First-principles data

formula	space group	method	remark	maximum zone-center phonon frequency (no LO-TO splitting) [1/cm]
Sc$_2$FeGa$_4$Sn$_2$	I4/mmm, no. 139	DFT-PBEsol	without LO-TO splitting	289
Zr$_2$CoPtCu$_2$Al$_2$	P-4m2, no. 115	DFT-HSE06	without LO-TO splitting	296